Simulation summary

Task: estimate the r2SCAN meta-GGA result for orthorhombic SrZn3 (Pnma).
Answer: interband ε2 (0.5 eV) 97, interband ε2 (0.75 eV) 63, interband ε2 (1 eV) 49, interband ε2 (1.25 eV) 38, interband ε2 (1.5 eV) 22 and interband ε2 (2 eV) 13

Task: estimate the r2SCAN meta-GGA result for monoclinic CaMg5Au6 (P2/m).
Answer: interband ε2 (3 eV) 2.6 and interband ε2 (5 eV) 3.4

Task: estimate the r2SCAN meta-GGA result for monoclinic Pt5Ag3 (C2/m).
Answer: interband ε2 (0.5 eV) 132, interband ε2 (0.75 eV) 75, interband ε2 (1 eV) 50, interband ε2 (1.25 eV) 36, interband ε2 (1.5 eV) 26 and interband ε2 (2 eV) 17

Task: estimate the r2SCAN meta-GGA result for cubic CaPd7 (Fm-3m).
Answer: interband ε2 (3 eV) 9.6 and interband ε2 (5 eV) 4.9